Calculated properties

HSE06-D3//r2SCAN+rVV10 run on H2O2 adsorbed on Si(100)-(2×1), with one Cl on each dimer atom, coverage 0.85 per nm², reacted: split into OH2 (unbound) and O (on Si), 1 O-O and 1 O-H bonds opened and 1 O-H bond formed (remark: not checked against measurements; other products may be lower) finished: E_ads for reactive adsorption from the gas phase (negative if exothermic) = -5.38 eV